Calculated properties

r2SCAN gives W migration by the interstitial mechanism in HfC (Fm-3m) (remark: not checked against measurements) a migration barrier in all three dimensions of 1.30 eV and a transition-state solution energy of W, highest saddle, vs. elemental bulk W of 11.29 eV.

r2SCAN ΔSCF predicts that a Ga atom (neighbours O at 1.89, 1.91, 1.92, 1.98 and 1.99 Å; nearest metal Ga at 2.94 Å) in amorphous In-Ga oxide (In:Ga = 1:2) (defect-free, quenched sample 6) (remark: not checked against measurements; a learned potential made the glass) has a Ga 2p core-level binding energy shift relative to the Ga average in the defect-free film of -0.53 eV.

PBEsol gives Ta on Si sites at the (211) twin boundary in C11b WSi$_{2}$ (one solute atom per 0.85 nm²) (remark: not checked against measurements) an effect of solute on work of separation, per solute atom, Rice-Wang (positive = cohesion-enhancing, negative = embrittling), ground-state solute site on either fracture surface of 0.62 eV.

PBEsol on HSE06 geometries predicts that Li$_{Ga}$–Fe$_{Ga}$ in α-gallium nitride (charge 0, spin 5/2, about C1 symmetry, nucleus: Fe with 4 N at 1.85 to 1.95 Å, part of the defect and with the most spin) (remark: the ground state is unsure; may be spin-contaminated; not a gapped ground state in this method) has a site spin magnetisation (Voronoi-cell integration) of 3.215 electrons.

HISS gives O interstitial in amorphous In-Ga-Zn-O (In:Ga:Zn = 1:2:1) (at a site where it rests at charge 0 as a peroxide ion, with O bonded to In at 2.11 Å, In at 2.21 Å, and O bonded to Zn at 2.03 Å, Zn at 2.21 Å, In at 2.25 Å, Fermi level at the conduction band minimum, against ½O2) (remark: a learned potential made the glass; not checked against measurements, and a related check on crystals missed; one site in one model) a formation energy in charge state 0 of 0.38 eV and a formation energy in charge state -2 of -1.87 eV.

PBE0-D3(BJ)//ωB97X-D3(BJ) predicts that the gas-phase protolysis Rh(C2H4)2Cp + CH3C(O)OH → Rh(CH3C(O)O)(C2H4)2 + CpH (remark: the same calculation in ωB97M-V missed its lab check on transition metals' reaction enthalpies) has a H(products) − H(reactants) at 298 K of 82.0 kJ/mol.

RPBE//r2SCAN+rVV10 gives the etch reaction SnF4(s) + 4 CF3COOH(g) → Sn(CF3COO)4(g) + 4 HF(g) of SnF$_{4}$ bulk (I4/mmm) (remark: only r2SCAN+rVV10 has a lab check's verdict) an overall reaction energy per atom removed of 0.90 eV.

LAK on r2SCAN geometries predicts that a Zn atom (bonded to 4 O; 3.82 Å from the defect) at interstitial H (charge -1; as H on metal; nearest metals Ga at 1.5 Å, Ga at 3.3 Å, Zn at 3.3 Å, Ga at 3.3 Å and Ga at 3.4 Å) in amorphous Ga-Zn oxide (Ga:Zn = 2:1) (remark: such values missed their lab check; a learned potential made the glass; usually not the lowest form at this charge; includes a lasting rearrangement of the glass; the sign means little, as η is near 1) has a zinc-67 quadrupolar coupling C_Q of 9.5 MHz.

LAK on r2SCAN geometries gives an O vacancy holding one H (charge 0; as H on metal; the missing O was bonded to 1 In, 1 Ga and 2 Zn; nearest metals Ga at 2.0 Å, In at 2.1 Å, Zn at 2.1 Å, Ga at 2.9 Å and Zn at 3.3 Å) in melt-quenched amorphous InGaZnO$_{4}$ (quench rate 3 K/ps) (remark: not checked against measurements; a learned potential made the glass; this form is never the stable one in HSE06) an RMS field spread σ$_{B}$ of the whole In, Ga and H EPR hyperfine pattern about its center of gravity of 80.5 mT, a residual In, Ga and H hyperfine-induced ESR width without the dominant nucleus (SD of the full spectrum about its centre) of 51.3 mT and a spin participation ratio (as a fraction of a cell of about 170 atoms) of 0.047.

PBEsol gives an individual aluminum atom adsorbed on the (111) surface of gold under an equibiaxial compressive strain of 3% (remark: the same calculation in r2SCAN+rVV10 missed its lab check on metal adatoms) an adatom adsorption energy E$_{ads}$ (gas-phase atom as zero, negative if bound) of -3.739 eV.

r2SCAN+rVV10//rev-vdW-DF2 predicts that CH$_{3}$OH(ads) → CH$_{3}$(ads) + OH(ads) on Cp-precovered Ir(211) (1.6 (Cp) per nm²) (1.82 nm² cell) (remark: the same calculation in rev-vdW-DF2 missed its lab check on clean surfaces' barriers) has an E$_{a}$ from the adsorbed reactant of 1.57 eV, a reverse activation barrier from the separately adsorbed products of 2.85 eV and a transition-state energy relative to the gas-phase reactant of 0.60 eV.

G0W0@ωB97X-D3(BJ)//ωB97X-D3(BJ) predicts that gaseous Sn(OH)2 (name: dihydroxotin) (remark: not checked against measurements) has a vertical ionization energy from occupied level 2 (counted from the HOMO, degenerate levels as one) of 11.1 eV, a vertical ionization energy from occupied level 3 (counted from the HOMO, degenerate levels as one) of 11.8 eV, a vertical ionization energy from occupied level 4 (counted from the HOMO, degenerate levels as one) of 12.0 eV, a vertical ionization energy from occupied level 5 (counted from the HOMO, degenerate levels as one) of 13.4 eV, a vertical ionization energy from occupied level 6 (counted from the HOMO, degenerate levels as one) of 16.0 eV and a vertical ionization energy from occupied level 7 (counted from the HOMO, degenerate levels as one) of 17.2 eV.